Calculated properties

Q: What does vdW-DF2 give for acetic acid adsorbed on clean Pd(111) (adsorbed without dissociation, 0.95/nm²)?
A: The shortest O(adsorbate)-Pd(surface) bond length is 2.35 Å.